Computed values

| compound | space group | case | method | result |
|---|---|---|---|---|
| GeSi2 | No. 156 | -1.2% uniaxial strain along [0001] | DFT-PBEsol | energy relative to the unstrained cell 1.584 meV/atom; uniaxial stress, positive in tension -2.032 GPa |
| Pb2SnSSe2 | P-3m1 | +2% biaxial strain in the (10-10) plane, other dimensions held | BEEF-vdW | energy relative to the unstrained cell 7.437 meV/atom; mean in-plane stress, positive in tension 1.980 GPa |
| SrMg2N2 | No. 164 | +2% biaxial strain in the (0001) plane, other dimensions held | AM05 | energy relative to the unstrained cell 7.924 meV/atom; mean in-plane stress, positive in tension 4.406 GPa |
| trirutile magnesium ditantalate | - | -3% biaxial strain in the (001) plane | DFT-PBEsol | energy relative to the unstrained cell 22.56 meV/atom; mean in-plane stress, positive in tension -10.87 GPa |
| InGa2Al3Sb6 | P3m1 | +2% biaxial strain in the (11-20) plane | r2SCAN+SOC | energy relative to the unstrained cell 8.184 meV/atom; mean in-plane stress, positive in tension 2.111 GPa |
| La3CuSnSe7 | P63 | +2.4% biaxial strain in the (0001) plane, other dimensions held | DFT-r2SCAN | energy relative to the unstrained cell 11.17 meV/atom; mean in-plane stress, positive in tension 2.656 GPa |
| Cu2CdSnSe3Te | Cm | -1.5% biaxial strain in the (010) plane, other dimensions held | DFT-PBEsol | energy relative to the unstrained cell 4.990 meV/atom; mean in-plane stress, positive in tension -2.166 GPa |
| Ge2Sn3 | No. 160 | +3% biaxial strain in the (0001) plane | DFT-PBEsol | energy relative to the unstrained cell 16.77 meV/atom; mean in-plane stress, positive in tension 2.855 GPa |